Computed values

Within r2SCAN+rVV10 on r2SCAN geometries, brittle cleavage parallel to the (111) crystallographic plane of CoAl intermetallic (space group Pm-3m, No. 221) (cut between atomic planes 0.81 Å apart, with Al outermost on one side and Co on the other) (remark: not checked against measurements; alternating moments, which are left out, would lower it) is found to have an unrelaxed work of separation (both surfaces combined) of 6.90 J/m² and an ideal cleavage strength (rigid separation, estimated at the opening where the r2SCAN stress peaks) of 40.7 GPa.